{"compound": "Sr2CaMoO6", "space_group": "P21/c, no. 14", "system": "substitutional magnesium on the calcium site (MgCa), sublattice concentration 1/4", "method": "r2SCAN", "unit-cell parameter a [Å]": 5.730, "lattice parameter b [Å]": 5.791, "c-axis lattice parameter [Å]": 9.914, "average distance from the dopant site to its 6 nearest neighbors [Å]": 2.152, "per-atom volume change ΔV/V0 [%]": -2.457}
{"compound": "HfTi2In", "space_group": "P4/mmm, no. 123", "method": "r²SCAN+rVV10", "D(E) averaged from about 0.4 eV below to about 0.4 eV above EF [states/eV per atom]": 1.089}
{"compound": "CoPtCu2", "space_group": "I-4m2, no. 119", "system": "(100) face, slab thickness = 7.4 Å", "method": "r2SCAN", "net spin moment [μB per atom]": 0.59}
{"compound": "Ta3B2", "space_group": "P4/mbm, no. 127", "method": "HSE06", "D(E) averaged from about 0.4 eV below to about 0.4 eV above EF [states/eV per atom]": 0.216}
{"compound": "AgAuAl2O4", "space_group": "P-6m2, no. 187", "method": "HSE06", "volume [Å³ per atom]": 11.1}
{"compound": "MoCu4", "space_group": "I4/mmm, no. 139", "system": "(110) face, slab thickness = 3.6 Å", "method": "r2SCAN", "D(E) averaged from about 0.2 eV below to about 0.2 eV above EF [states/eV per atom]": 0.341}
{"compound": "delafossite CuInO2", "space_group": "R-3m", "method": "PBEsol", "bulk elastic modulus [GPa]": 135}
{"compound": "ordered LiInS0.5Te1.5", "space_group": "C2, no. 5", "system": "substitutional antimony on the tellurium site (SbTe) (site 1 of 2), sublattice concentration 1/12", "method": "WC", "remark": "doubtful: it includes the strain energy of another functional's geometry", "ΔE_sub [eV]": 1.51}
{"compound": "RhNbO4", "space_group": "P2/c, no. 13", "system": "(001) face, slab thickness = 7.7 Å", "method": "MACE-MPA-0 (machine-learned potential)", "E_surf [J/m^2]": 1.01}
{"compound": "Y3Ga2Ge2", "space_group": "C2/m, no. 12", "method": "r²SCAN+D3(BJ)", "D(E) averaged from about 0.4 eV below to about 0.4 eV above EF [states/eV per atom]": 0.500}
{"compound": "Ba2InTe4", "space_group": "P21/m, no. 11", "method": "r2SCAN", "volume [Å³ per atom]": 38.9}
{"compound": "In2PAs", "space_group": "P4/mmm", "method": "PBEsol", "remark": "without LO-TO splitting", "highest Γ-point phonon frequency [cm-1]": 215}
{"compound": "Sr8BiSb3O2", "space_group": "Amm2", "method": "HSE06", "remark": "doubtful: a reported test of magnetic order or of stability may not show what is said of it", "calculated VBM–CBM gap [eV]": 1.57}
{"compound": "PdCu2", "space_group": "I4/mmm, no. 139", "system": "neutral copper antisite on the palladium site (CuPd), supercell size: 27 atoms", "method": "HSE06", "D(E) averaged from about 0.4 eV below to about 0.4 eV above EF [states/eV per atom]": 0.196}
{"compound": "V2WTa2C5", "space_group": "R3m", "method": "PBEsol", "D(E) averaged from about 0.4 eV below to about 0.4 eV above EF [states/eV per atom]": 0.460}
{"compound": "Y5AuTe4", "space_group": "I4/m", "system": "(001) surface, 9.1 Å film", "method": "rMS-RPBEl", "D(E) averaged from about 0.2 eV below to about 0.2 eV above EF [states/eV per atom]": 0.624}